DFT results

| formula | symmetry | case | functional | result |
|---|---|---|---|---|
| KIn2CSb | No. 99 | - | PBE | lowest ω_opt(Γ) (< 0 if imaginary) 52.70 cm⁻¹ |
| D019 Ti3Ga | - | +1.5% uniaxial strain along [11-20], other dimensions held | r²SCAN | strain energy E_s 1.991 meV per atom; uniaxial normal stress (compression negative) 2.700 GPa |